Formula  System  Functional  Mean lattice thermal conductivity at 500 K by the Boltzmann equation in HSE06 [W/(m K)]  Lattice thermal conductivity in its worst direction at 500 K by the Boltzmann equation in HSE06 [W/(m K)]  Ratio of the best direction's lattice thermal conductivity to the worst's at 500 K by the Boltzmann equation in HSE06  Mean width of the phonons, as a share of their frequency, at 500 K by the Boltzmann equation in HSE06 [%]  Share of the lattice thermal conductivity that is tunnelling between modes at 500 K by the Boltzmann equation in HSE06 [%]
15R-ZnS  temperature: 500  Boltzmann equation in the hybrid HSE06  15.23  15.04  1.02  3.45  1.58